Simulation summary

* Cu [Fm-3m], Mg-N pair (Mg on Cu's site and interstitial N), 108-site supercell, 4.05 Å apart, sharing 1 host neighbour, N beside 6 Cu: r²SCAN (remark: not checked against measurements) binding energy (positive for attraction) 0.015 eV